crystal; symmetry; method; remark; energy of mixing from SnSi4Ge5 and SnSi4C5 in the Imm2 structure [meV/atom]
monoclinic SnSi4Ge2C3; Cm, #8; DFT (LDA); doubtful: it includes the strain energy of another functional's geometry; 287.8